Simulation summary

TaVNb$_{2}$S$_{8}$, 2D sheet
functional: PET-OMat-S (machine-learned potential)
mixing enthalpy ΔH$_{mix}$ with respect to TaNbS$_{4}$ and VNbS$_{4}$ in the same 2D structure: -4.965 meV atom⁻¹